HfN2W3 (space group P4mm) by HSE06 -> average volume per atom 12.5 Å3/atom